DFT results

With r²SCAN, we obtain for SrPt3O4 (space group Pm-3n) a net moment of 0.00 μB per atom.

Calculations on post-perovskite Al2O3 with r²SCAN0 yield an electronic permittivity of 3.12, a lowest optical vibration at Γ of 92 cm⁻¹ and a highest vibration at Γ, with the longitudinal shift of 950 cm⁻¹. As measured, Al2O3 (phase not stated) has an electronic permittivity of 3.1 (from n squared).

Calculations on LiYCd2Te4 (space group P3m1) (bands: hse06, direction: fastest, kelvin: 300, field: 100, length: 50, deformation: 0.5) with ensemble Monte Carlo (on r²SCAN's valleys corrected by HSE06, with an input set by hand) (remark: with an input chosen by hand, still rising where the simulation ends) yield a maximum drift velocity of electrons of 0.69 10⁷ cm/s.

With HSE, we obtain for BeB2O4 (space group Pc) (temperature: 300, grain: 20) a lattice thermal conductivity along c at 300 K by the Boltzmann equation in HSE06 of 159.45 W/(m K).